crystal	symmetry	system	method	result
Al7InN8	Cm	Cr_In defect, atomically ordered alloy	hybrid DFT (HSE06)	Cr–N nearest-neighbour bond length for charge -1 2.03 angstrom; chromium displacement from the lattice site in the -1 charge state 0.05 angstrom
beta-silicon nitride	P63/m	Cr_i defect	hybrid DFT (HSE06)	Cr–N nearest-neighbour bond length for charge +2 2.32 angstrom; Cr–N nearest-neighbour bond length for charge +1 2.34 angstrom; Cr–N nearest-neighbour bond length for charge -1 2.34 angstrom; Cr–N nearest-neighbour bond length for charge -3 2.06 angstrom
c-boron nitride	-	Cr_i defect	hybrid DFT (HSE06)	Cr–N nearest-neighbour bond length for charge +3 1.85 angstrom; Cr–B nearest-neighbour bond length for charge +2 1.83 angstrom; Cr–B nearest-neighbour bond length for charge +1 1.79 angstrom; Cr–B nearest-neighbour bond length for charge 0 1.78 angstrom; Cr–B nearest-neighbour bond length for charge -2 1.81 angstrom
YAl3N4	Cm	Cr on Al's site, an ordered alloy, on the 2a site with 4 N neighbours at a mean 1.95 Å	DFT (r2SCAN)	Cr–N nearest-neighbour bond length for charge +3 1.70 angstrom; chromium displacement from the lattice site in the +3 charge state 0.06 angstrom; Cr–N nearest-neighbour bond length for charge +2 1.75 angstrom; chromium displacement from the lattice site in the +2 charge state 0.05 angstrom; Cr–N nearest-neighbour bond length for charge +1 1.80 angstrom; chromium displacement from the lattice site in the +1 charge state 0.06 angstrom
Al7GaN8	Cm	Cr_Al defect, ordered compound, not a random alloy, Wyckoff site 4b, 4 × N at d_avg = 1.89 Å	DD-RSH-CAM	Cr–N nearest-neighbour bond length for charge -2 2.15 angstrom; chromium displacement from the lattice site in the -2 charge state 0.10 angstrom